substitutional In at the Ti site 1.3 Å below the Al-terminated γ-TiAl(110) surface (planes indexed using the cell with four atoms) was studied in r²SCAN+rVV10 on rescaled rev-vdW-DF2 geometries (remark: the same calculation in rev-vdW-DF2 missed its lab check on pure metals; the slab may have a lower magnetic state), where its substitutional incorporation energy (In source: gaseous InH3 minus 3/2 H2, Ti sink: crystalline Ti) equals -1.75 eV and its segregation energy E_seg with respect to the same type of site at a depth of 4.2 Å (negative if this site is favoured) equals -0.59 eV. gaseous Si(nPr)⁻ (triplet, anion of: propylsilicon) was studied in r²SCAN-D4//ωB97X-D3(BJ) (remark: the singlet is spin-contaminated, so the true gap is probably about twice this), where its singlet energy relative to the triplet (without ZPE) equals 0.16 eV. hydrogen adatom layer on the silicon-terminated CoSi2(111) surface (lateral cell area: 1.12 nm²) was studied in optB88-vdW//rev-vdW-DF2 (remark: not checked against measurements), where its mean formation energy per adsorbate at 0.9 per nm², against H2(g) equals -0.31 eV, its mean formation energy per adsorbate at 2.7 per nm², against H2(g) equals -0.34 eV, its mean formation energy per adsorbate at 5.4 per nm², against H2(g) equals -0.28 eV, its mean formation energy per adsorbate at 10.8 per nm², against H2(g) equals -0.25 eV, its mean formation energy per adsorbate at 13.5 per nm², against H2(g) equals -0.26 eV and its mean formation energy per adsorbate at 16.1 per nm², against H2(g) equals -0.18 eV. Within rev-vdW-DF2, Ir(CH3C(O)CHC(CH2)O)(acac)2 adsorbed on Al/Ir-terminated IrAl(110) (acac: acetylacetonate) is found to have a d_min(Ir_ads-Ir_surf) of 2.66 Å, a nearest-neighbour Ir_ads–Al_surf distance of 3.08 Å, a nearest-neighbour C_ads–Ir_surf distance of 2.20 Å, a nearest-neighbour C_ads–Al_surf distance of 2.35 Å, a nearest-neighbour O_ads–Al_surf distance of 1.84 Å and a longest intra-adsorbate C-C bond length of 1.52 Å. The reaction O-SiMe3* + AlCl3 → O-AlCl2* + SiMe3Cl (inhibitor's displacement; following O-H* + SiMe3(NMe2) → O-SiMe3* + HNMe2; the grafted Si is bonded to one O of the surface) on low-cristobalite SiO2(101) with 4.9 single silanol groups per square nanometre (lateral cell area of 1.63 nm²) was studied in transition-state theory on RPBE//r²SCAN+rVV10 (remark: not checked against measurements; a higher saddle may lie on the way; other bonds change too), where its log rate (base 10, s⁻¹ per free site) with the gas at 1 Torr as the initial state, at 300 °C equals -6.1, its log rate (base 10, s⁻¹ per free site) with the gas at 1 Torr as the initial state, at 400 °C equals -5.2, its lg(k/s⁻¹), adsorbed state → TS, at 100 °C equals -4.5, its lg(k/s⁻¹), adsorbed state → TS, at 200 °C equals -1.0, its lg(k/s⁻¹), adsorbed state → TS, at 300 °C equals 1.3 and its lg(k/s⁻¹), adsorbed state → TS, at 400 °C equals 2.9. Within ωB97M-V/SMD//B3LYP-D4 with no outer waters, [Ni(C4H4O6)(H2O)5]⁰(aq) (octahedral, triplet, ligand bound by 1 carboxyl O, protonated at alcohol O ×2; ligand, in any protonation state: L-tartrate) is found to have a HOMO eigenvalue of -9.770 eV, an E_LUMO (possibly a diffuse state) of 0.582 eV, a ΔG_solv (implicit solvent) of -246.1 kJ mol⁻¹ and a molecular electric dipole moment of 21.87 D. Within LAK on r²SCAN geometries, an O atom (bonded to 2 In and 2 Zn; 3.00 Å from the defect) at an O vacancy holding two H (charge +2; as one H on metal and a hydroxyl; the missing O was bonded to 1 In and 3 Zn; nearest metals Zn at 1.9 Å, Zn at 2.0 Å, Zn at 2.4 Å, In at 2.6 Å and Ga at 3.1 Å) in amorphous In-Ga-Zn-O (In:Ga:Zn = 1:1:4) (remark: such values missed their lab check; a learned potential made the glass) is found to have a C_Q (e²qQ/h) of ¹⁷O of 3.33 MHz. Within one-shot HSE06 on r²SCAN+rVV10 orbitals and geometries, an unsupported (110) slab of rutile TiO2 (space group P42/mnm) containing 4 cation layers (uncapped, biaxial strain: +2%) (remark: not checked against measurements; one-shot gaps come out too wide in this compound; the k-mesh can miss a band edge) is found to have a mean electron affinity of the two faces of 4.08 eV and a calculated band gap Eg (counting any surface states) of 4.21 eV.